Simulation summary

Formula & Space group & Case & Functional & Remark & Result \\
\hline
hexagonal MnNiP & P6̄2m & neutral antisite Mn on the Ni sublattice, 27-site supercell & r2SCAN & - & mean density of states in a window of roughly ±0.4 eV centred on E_F 0.524 states/eV per atom; electron spin polarization in an energy window around E_F -13.11 %; total magnetization of the cell 28.99 Bohr magnetons; maximum site-projected spin moment 3.136 Bohr magnetons \\
orthorhombic In₃PAsSb(010) surface & Imm2 & 8.9 Å thick film & PBE+D3(BJ) & - & electron affinity χ 4.1 eV \\
rhombohedral Al₄C₃(112̄0) surface & - & 8.4 Å thick film & r2SCAN & doubtful: it includes the strain energy of another functional's geometry & surface formation energy 2.0 J/m2 \\
trigonal Ga₂AlSb₃(112̄0) surface & P3m1 & 8.8 Å thick film & PBE & - & theoretical electronic band gap 0.7 eV \\
delafossite AgInO₂ & R3̄m & neutral interstitial H atom, 28-atom supercell, elemental reference states & PBE+D4 & doubtful: it includes the strain energy of another functional's geometry & formation energy E_f 0.3 eV \\
ZrTiNiSi3 & Amm2 & (010) surface, 5.6 Å film & PBEsol & - & surface formation energy 2.1 J/m2 \\
TaNbC2 & P4/mmm & - & MACE-MPA-0 (machine-learned potential) & - & E_form -0.6 eV atom⁻¹ \\
monoclinic HfO₂(001) surface & - & 7.9 Å thick film & PBE & doubtful: the cells may differ in a second way, such as a distortion that only some of them made, so their differences needn't come from the stated change & surface formation energy 1.3 J/m2 \\
orthorhombic NbW₂Mo₂(010) surface & Fmmm & 9.0 Å thick film & PBEsol & - & surface formation energy 3.2 J/m2 \\
rhombohedral LaSc₂RuO₆ & R3 & P substitutional on O (3-fold site), substituted fraction x = 1/24 & PBE0+D3(BJ)-ATM & doubtful & theoretical largest gap near E_F 2.270 eV \\
monoclinic CsBSe₃(001) surface & P2₁/c & 8.9 Å thick film & PBE0@PBE & - & theoretical minimum direct energy gap 3.482 eV \\
rhombohedral BiSbTe₃ & R3m & sheet, 1 monolayer & HSE06@PBE & - & theoretical minimum direct energy gap 1.399 eV \\
orthorhombic Ta₂NbN₃(010) surface & Ima2 & 13.4 Å thick film & LDA & - & work function 4.8 eV \\
orthorhombic Ti₂SiGeO₈ & Immm & - & PBEsol & - & CBM effective mass 0.66 m₀ \\
Zr2N & P42/mnm & (001) surface, 8.2 Å film & PBEsol & - & ⟨d_NN⟩ 2.158 angstrom; slab thickness d between the centres of the outermost atoms 6.328 angstrom; minimum nearest-neighbour distance 2.070 angstrom \\
W2MoSi6 & C222 & (001) surface, 13.2 Å film & SCAN & doubtful: it includes the strain energy of another functional's geometry & surface formation energy 2.2 J/m2 \\
wurtzite ZnSe & P63mc & Cu substituting for Zn, under +2% of biaxial strain in the (0001) plane, 16.7% Cu & PBEsol & - & unit-cell parameter a 4.059 angstrom; unit-cell parameter c 6.412 angstrom; doped-site bond distance d_avg, averaged over the 4 nearest neighbours 2.405 angstrom; atomic volume change ΔΩ/Ω_0 -0.830 % \\
tetragonal Mn₂Al₅(100) surface & P4/mbm & 13.2 Å thick film & LDA & - & mean density of states in a window of roughly ±0.2 eV centred on E_F 0.550 states/eV per atom; electron spin polarization in an energy window around E_F -25.47 %; maximum site-projected spin moment 3.218 Bohr magnetons \\
β-Si₃N₄(0001) surface & - & 5.8 Å thick film & PBEsol & - & ⟨d_NN⟩ 1.665 angstrom; slab thickness d between the centres of the outermost atoms 4.838 angstrom; minimum nearest-neighbour distance 1.614 angstrom \\
tetragonal LiGaO₂ & P4₁2₁2 & - & LDA & doubtful: it includes the strain energy of another functional's geometry & E_form -2.2 eV atom⁻¹ \\
tetragonal Ba₅CaN₂Sb₂ & I4/mmm & - & PBE & doubtful: the cell and its end members may not have kept one structure & E_mix (ref. Ca₃NSb and Ba₃NSb, both Pm3̄m) 27.21 meV per atom \\
hexagonal ScAlCO & P6₃mc & neutral native Sc interstitial, 32-site supercell & PBEsol & - & theoretical largest gap near E_F 1.043 eV; theoretical electronic gap between occupied and empty levels 0.000 eV \\
SnSiO4 & P21 & Bi substituting for Sn, 1 in 4 & revTPSS & - & total magnetization of the cell 1 Bohr magnetons; maximum site-projected spin moment 0.184 Bohr magnetons \\
orthorhombic VSi(010) surface & Amm2 & 10.5 Å thick film & PBE & - & ⟨d_NN⟩ 2.486 angstrom; slab thickness d between the centres of the outermost atoms 8.893 angstrom; minimum nearest-neighbour distance 2.443 angstrom \\